DFT results

At the DFT-HSE06 level, Mg2S4TeZn3 (space group R3m) (ε_biax = -1.5% in the (0001) plane) shows a strain normal to the (0001) plane of 0.924 %.
At the rVV10 level, MoSTe3Ti (space group Cm) shows a volume of 25.3 Å³ per atom.
At the DFT-r2SCAN level, Ge2LaNiSi (space group I4mm) shows a lattice constant a of 4.360 Å, a lattice constant c of 9.545 Å, a density of 6.790 g/cm³ and a mean distance to the nearest neighbour of 2.508 Å.
According to SCAN+rVV10, NbW7 (space group P4/mmm) (remark: doubtful) has a density of states within about 0.2 eV of the Fermi level of 0.351 states/eV per atom.
At the DFT-PBEsol level, Cd3Hg2S4Se (space group R3m) shows a bulk modulus of 59 GPa.
At the GLLB-SC level, CaF6Sn (space group Fm-3m) (4 GPa) shows a calculated band gap of 10.89 eV.
According to DFT-r2SCAN, Ni2PtSc (space group P4/mmm) (10 GPa) has a lowest optical phonon at the zone centre (negative if imaginary) of 172.0 cm⁻¹.
At the r²SCAN-L level, SrLaAgIn (space group F-43m) shows a density of states within about 0.2 eV of the Fermi level of 0.756 states/eV per atom and a mean Fermi velocity of 3.911 10⁵ m/s.